Calculated properties

fluorite-type europium dichloride
functional: r2SCAN+rVV10
volume: 27.3 Å³ per atom